[a collision-limit estimate on ωB97M(2)//PBE0-D3(BJ)] the gas-phase reaction Ti(C5Me5)Br3 → Ti(C5Me5)Br2 + Br (remark: not checked against measurements; the functionals disagree widely): common logarithm of an upper bound on the high-pressure-limit rate constant in s⁻¹ at 200 °C = -18.3, common logarithm of an upper bound on the high-pressure-limit rate constant in s⁻¹ at 300 °C = -12.1, common logarithm of an upper bound on the high-pressure-limit rate constant in s⁻¹ at 400 °C = -7.8
[a collision-limit estimate on ωB97M(2)//PBE0-D3(BJ)] gas-phase reaction AlMe2(NH2) → AlMe(NH2) + Me (remark: not checked against measurements): common logarithm of an upper bound on the high-pressure-limit rate constant in s⁻¹ at 200 °C = -20.7, common logarithm of an upper bound on the high-pressure-limit rate constant in s⁻¹ at 300 °C = -13.9, common logarithm of an upper bound on the high-pressure-limit rate constant in s⁻¹ at 400 °C = -9.1
[a collision-limit estimate on r2SCAN-D4//PBE0-D3(BJ)] gas-phase reaction PdMe2(PMe3)2 → PdMe(PMe3)2 + Me (remark: not checked against measurements): common logarithm of an upper bound on the high-pressure-limit rate constant in s⁻¹ at 200 °C = -4.1, common logarithm of an upper bound on the high-pressure-limit rate constant in s⁻¹ at 300 °C = 0.0, common logarithm of an upper bound on the high-pressure-limit rate constant in s⁻¹ at 400 °C = 2.8
[a collision-limit estimate on ωB97M-V//PBE0-D3(BJ)] the gas-phase reaction W(SiMe3)F5 → WF5 + SiMe3 (remark: not checked against measurements): common logarithm of an upper bound on the high-pressure-limit rate constant in s⁻¹ at 200 °C = -1.0, common logarithm of an upper bound on the high-pressure-limit rate constant in s⁻¹ at 300 °C = 2.7, common logarithm of an upper bound on the high-pressure-limit rate constant in s⁻¹ at 400 °C = 5.2